Computed values

With r²SCAN+rVV10, we obtain for the 119Sn Mössbauer spectrum of SnRb₂TeSe₂ (P-1, no. 2) an isomer shift at Sn nuclei (CaSnO₃ or SnO₂ standard) of 1.60 mm/s, a ΔEQ(Sn) of 1.14 mm/s, a main component Vzz of the EFG tensor at Sn of -12.4 ×10²¹ V/m² and an EFG asymmetry parameter η at the Sn site of 0.82. With r²SCAN+rVV10, we obtain for Sc₃LiBr₈ (R-3m, no. 166) a net magnetic moment μ of 0.17 μ_B/atom.